ordered Cd₀.₇₅Zn₀.₂₅Cl₂ (space group R-3m) by r2SCAN+SOC -> spin-splitting energy ΔE (VB) 0.00 meV, VB spin-splitting coefficient α 0.00 eV Å, spin-splitting energy ΔE (CB) 0.00 meV, CB spin-splitting coefficient α 0.00 eV Å
Rb₂ScGaBr₆ (space group R-3) by r2SCAN+SOC -> spin-splitting energy ΔE (VB) 0.00 meV, VB spin-splitting coefficient α 0.00 eV Å, spin-splitting energy ΔE (CB) 0.00 meV, CB spin-splitting coefficient α 0.00 eV Å